gaseous WHF2, name: difluorohydridotungsten | ωB97X-D3(BJ) (remark: a ground state's spin is unsure) | harmonic wavenumber (mode 1 of 6 in ascending order): 156 cm-1 | harmonic wavenumber (mode 2 of 6 in ascending order): 174 cm-1 | harmonic wavenumber (mode 3 of 6 in ascending order): 580 cm-1 | harmonic wavenumber (mode 4 of 6 in ascending order): 686 cm-1 | harmonic wavenumber (mode 5 of 6 in ascending order): 726 cm-1 | harmonic wavenumber (mode 6 of 6 in ascending order): 2006 cm-1
coherent Ir(111)/Ru(0001) interface doped with O, one solute per 0.77 nm² of interface, lattice-matched at 1:1 surface cells with a 0° twist, mismatch strain of 0.5% and 0.5% taken up by Ru | DFT (r2SCAN) (remark: not checked against measurements; an idealized interface, with no sites tried inside the Ru) | segregation energy from a substitutional site in bulk Ir (negative if bound) (most stable site): -0.71 eV
O interstitial in amorphous In-Ga-Zn-O (In:Ga:Zn = 5:1:3), at a site where it rests at charge 0 as a peroxide ion, with O bonded to In at 2.15 Å, In at 2.15 Å, Ga at 2.33 Å, and O bonded to Ga at 1.91 Å, In at 2.51 Å | HSE06 (relaxed in HSE06) (remark: a learned potential made the glass; not checked against measurements, and a related check on crystals missed; one site in one model) | effective correlation energy U: -0.63 eV
the reaction RuH(PF3)4* → Ru(PF3)4* + H* on Al-terminated RuAl(100) | rev-vdW-DF2 (remark: this method puts whole depositions too far uphill) | reaction energy (each species adsorbed separately): -0.53 eV
SiOCH, modeled as methylated amorphous SiO₂ with 2.8 Si-CH₃ and 1.4 OH per nm², reaction O-H* + HfI4 → O-HfI3* + HI, cell footprint 1.45 nm² | HSE06-D3(BJ)//r2SCAN+rVV10 (remark: r2SCAN+rVV10 missed its lab check on barriers; one patch of a glass that a learned potential made; the slab may have a lower form) | activation barrier (from the adsorbed state): 0.63 eV | transition-state energy (relative to the separated reactants): -0.64 eV
Ti_Se defect in a free-standing 1T-PtSe₂ monolayer | hybrid DFT (HSE06) (remark: depends on the cell's size; the same atoms are lower as another defect; a hybrid suits the metal reservoir poorly; not checked against measurements) | formation energy when neutral (from hcp Ti and solid Se): 0.63 eV
gaseous MoH(HCOO)Cp2 | ωB97X-D3(BJ) | dipole moment: 4.09 D
gas-phase insertion reaction of SiH₂ with RhCl₃ giving Rh(SiH₂Cl)Cl₂ | ωB97X-D3(BJ) (remark: a ground state's spin is unsure) | transition-state entropy at 298 K and 1 bar (relative to the separated reactants, singlet path, step 2 of 2): -164.8 J/(mol K) | zero-point contribution to the transition-state enthalpy (relative to the separated reactants, singlet path, step 2 of 2): 17.4 kJ/mol
Si-I, point defect Se_{Si}, in the q = +2 charge state | DFT (r2SCAN) (remark: such values missed their lab check; one k-point can split like atoms by about 0.3 eV; the frozen core may make Si's shifts 10 to 20% too large) | initial-state Si 2p binding-energy shift from the perfect crystal (mean over 4 atoms 2.5 Å from the defect's centre): 1.50 eV | initial-state Si 2p binding-energy shift from the perfect crystal (mean over 12 atoms 3.9 Å from the defect's centre): 0.63 eV
a-InGaZnO₄ model prepared by cooling at 270 K/ps, O atom (bonded to 2 In and 1 Ga at 1.89 to 2.22 Å), undefected host, quenched structure no. 6 | HSE06 on r2SCAN geometries (remark: such values missed their lab check; a learned potential made the glass; the sign means little, as η is near 1) | quadrupole coupling C_Q of ¹⁷O: 4.64 MHz
zinc blende AlN with Sc on 8.33% of the cation sites, stress-free, one quasi-random Al44Sc4N48 cell | DFT (r2SCAN) | lattice constant a: 4.412 Å
monoclinic HfO2 (P21/c), Al on Hf's site next to interstitial H, charge +1, spin 1/2, about C1 symmetry, nucleus: Hf with 7 O at 2.01 to 2.29 Å, 2.13 Å from the atom with the most spin | DD-PBE0 on HSE06 geometries (remark: a lower, rearranged state exists; the isotropic part lacks core polarization) | isotropic ¹⁷⁷Hf hyperfine coupling a: -20.8 MHz | axial ¹⁷⁷Hf hyperfine coupling b (A∥ = a + 2b): -0.71 MHz
Ru (P6₃/mmc), freestanding (112̄0) thin film (t = 0.41 nm), 3-monolayer film, J ∥ [0001], 300 K | DFT (r2SCAN) (remark: not checked against measurements; magnetic here, unlike the bulk, perhaps spuriously; functionals differ widely on its moments; very sensitive to the Fermi level) | ballistic conductance per width: 4.21 G₀/nm | ballistic conductance per cross-sectional area: 0.803 ×10¹⁵ S/m² | ratio to the bulk's ballistic conductance per area: 0.478 | ratio to the bulk's conductivity (at the same constant relaxation time): 0.338 | share of the ballistic conductance in the better-conducting spin channel: 50 %
gaseous Al(iBu)3, name: triisobutylaluminium (TIBA) | ωB97M-V//ωB97X-D3(BJ) | C 2p share of the orbital emptied by vertical ionization: 78 % | Al 3p share of the orbital emptied by vertical ionization: 9 % | H 1s share of the orbital emptied by vertical ionization: 7 % | C 2s share of the orbital emptied by vertical ionization: 5 % | root-mean-square radius of the orbital emptied by vertical ionization: 2.3 Å
[Al(C₆H₁₃NO₄)(OH)(H₂O)₄]²⁺ dissolved in water, octahedral, singlet, ligand bound by 1 carboxyl O, protonated at alcohol O ×2 and amine N; ligand, in any protonation state: bicinate | ωB97M-V/SMD//B3LYP-D4 with no outer waters | Wiberg bond order from Al to the ligand's carboxyl O: 0.41 | Wiberg bond order from Al to hydroxide: 0.59 | lowest Wiberg bond order from Al to water: 0.33 | highest Wiberg bond order from Al to water: 0.35
splitting of SiH₃SiH₂SiH₂* into SiH₃SiH₂* and SiH₂* on the NiSi₂(111) surface with silicon as the outermost layer | harmonic transition-state theory on rev-vdW-DF2 (remark: this method missed its lab check on barriers) | log10 of the forward rate constant in s⁻¹ (200 °C): 5.3 | log10 of the forward rate constant in s⁻¹ (300 °C): 6.5 | log10 of the forward rate constant in s⁻¹ (400 °C): 7.4 | log10 of the backward rate constant in s⁻¹ (300 °C, per site at unit coverages): 4.4
gas-phase dissociative ionization e⁻ + GaBr3(OMe2) → GaBr3⁺ + Me2O + 2 e⁻ | B2GP-PLYP-D3(BJ)//ωB97X-D3(BJ) (remark: not checked against measurements) | thermochemical threshold energy at 0 K: 11.38 eV
copper (100) surface, bare before adsorption, with 11.8 × 10¹⁴ H atoms/cm² adsorbed, simulation cell with a 1.01 nm² cross-section parallel to the surface | RPBE//r2SCAN+rVV10 (remark: r2SCAN+rVV10 missed its lab check on level shifts) | work function: 4.54 eV | change in work function from the unmodified surface: 0.19 eV
gaseous AlH2F, name: fluorodihydridoaluminium | binary-encounter-Bethe (BEB) theory on Hartree-Fock orbitals with an ωB97M-V threshold (remark: not checked against measurements) | peak total electron-impact ionization cross section: 4.41 Å² | electron energy at the peak of the ionization cross section: 75 eV
In-Ga-Zn oxide (amorphous, 5:1:6 metal atomic ratio), O atom (bonded to 1 In, 1 Ga and 2 Zn; 3.29 Å from the defect) at an O vacancy (charge +2; the missing O was bonded to 1 In, 1 Ga and 2 Zn; nearest metals In at 2.2 Å, Zn at 2.6 Å, Zn at 2.8 Å, Ga at 2.9 Å and Zn at 3.0 Å) | LAK on r2SCAN geometries (remark: such values missed their lab check; a learned potential made the glass; the structure isn't a minimum in HSE06; the sign means little, as η is near 1) | quadrupole coupling C_Q of ¹⁷O: -3.07 MHz
2H-MoS₂ (P6₃/mmc), point defect Ba_{Mo}, best-case growth conditions for incorporation, μ_Ba = -4.69 eV and μ_Mo = -2.59 eV with the elemental standard states as zero | r2SCAN+rVV10 with HSE06 band edges (remark: not converged with the cell's size; not checked against measurements) | formation energy with Fermi level at valence band top (charge +1): 7.66 eV | formation energy with Fermi level at valence band top (charge 0): 7.75 eV | formation energy with Fermi level at valence band top (charge -1): 8.10 eV | formation energy with Fermi level at valence band top (charge -2): 9.30 eV | formation energy with Fermi level in mid gap: 7.36 eV
CH₃CHCH₂(a) → CH₂CHCH₂(a) + H(a) on the Mo(111) facet | optB88-vdW//rev-vdW-DF2 (remark: not checked against measurements) | reaction energy (each species adsorbed separately): -0.28 eV
water attack on Si(GeH₃)₂F–H (molecular model of SiGe) with Si–H bond scission in the aqueous phase, 3 additional explicit water molecules, pure water, associative mechanism | LC-ωPBE-D3(BJ)/SMD//B3LYP-D4 (remark: this method missed its lab check; in ωB97M-V/SMD it lies below a neighboring minimum, so is no barrier from that side) | Gibbs energy of the first transition state relative to the separated reactants (Si-O forms and 2 H transfers, 25 °C): 60.1 kJ/mol
α-Al2O3 (R-3c), Si on Al's site next to a vacancy of O, charge -2, spin 1/2, about C1 symmetry, nucleus: O with 4 Al at 1.87 to 1.94 Å, 3.36 Å from the atom with the most spin | DD-PBE0 on HSE06 geometries | isotropic ¹⁷O hyperfine coupling a: -16.8 MHz | axial ¹⁷O hyperfine coupling b (A∥ = a + 2b): -2.10 MHz | net spin on the atom (in its Voronoi cell): 0.019 electrons
gaseous MoO(NH2)⁺, triplet, cation of: amidooxomolybdenum | ωB97M-V//ωB97X-D3(BJ) (remark: the singlet is spin-contaminated, so the true gap is probably about twice this) | electronic energy of the singlet relative to the triplet: 0.26 eV
surface step CoH* + H* → Co* + H₂* on a Co(0001) surface | optB88-vdW//rev-vdW-DF2 (remark: the same calculation in rev-vdW-DF2 missed its lab check; probably too high; only an estimate, as no saddle converged) | activation barrier from the separately adsorbed reactants: 0.81 eV
reaction of adsorbed cyclo[C(C)CHCHCHCH] with adsorbed O to adsorbed cyclo[C(C)CCHCHCH] and OH on Rh(211) | optB88-vdW//rev-vdW-DF2 (remark: not checked against measurements) | reaction energy (each species adsorbed separately): 0.28 eV
amorphous In-Zn oxide (In:Zn = 1:2), O atom (bonded to 1 In and 3 Zn at 1.93 to 2.27 Å), defect-free, quenched sample 2 | LAK on r2SCAN geometries (remark: such values missed their lab check; a learned potential made the glass) | quadrupole coupling C_Q of ¹⁷O: 2.11 MHz
SnO₂:Mo (P42/mnm, 2.08% of Sn sites, [Mo] = 5.7×10²⁰ cm⁻³), periodic dopants in the neutral charge state, lattice vectors of the r2SCAN-relaxed undoped host, spin-orbit effects omitted | DFT (r2SCAN) (remark: the same calculation in HSE06 missed its lab check; dopant states pin the Fermi level, so the carrier count is an estimate) | Fermi level above the valence band edge: 2.183 eV | rise of the absorption edge: 0.437 eV
Pd₂Si (P6̄2m), (202̄1) surface plane, outer planes as cut: Pd/Pd2Si/Si/Pd at depths of 0.0/0.1/0.4/0.5 Å | RPBE//rev-vdW-DF2 (remark: not checked against measurements) | surface energy (at mid-range chemical potentials): 1.34 J/m²
dissociative electron capture by gaseous AsBr₃ to give AsBr₂⁻ and atomic bromine | PBE0-D3(BJ)//ωB97X-D3(BJ) (remark: not checked against measurements; a ground state's spin is unsure) | thermochemical threshold energy at 0 K: 0.78 eV
clean silicon (001) 2×1 surface with one phosphorus atom just beneath the site, reaction PH3(g) → PH2* + H* (dissociative adsorption) at the two atoms of one dimer (bare Si and bare Si), cell cross-section 2.36 nm² parallel to the surface | rev-vdW-DF2//r2SCAN+rVV10 (remark: not checked against measurements) | reaction energy (from the separated reactants to the product): -2.16 eV